DFT results

We ran HSE on interstitial O near the interface of amorphous ZrO2 on amorphous Al2O3 (1.5 Å into the amorphous Al2O3 from interface 1, bonded to 1 Al + 3 Zr at charge +2, bonded to 3 Al + 1 Zr at charge -2, Fermi level at the VBM of amorphous ZrO2, against O2 molecules) (remark: one site in one model; includes a wider rearrangement of the stack; not converged with the cell's size; not checked against measurements) and found that its E_form(q = -2) is 3.52 eV.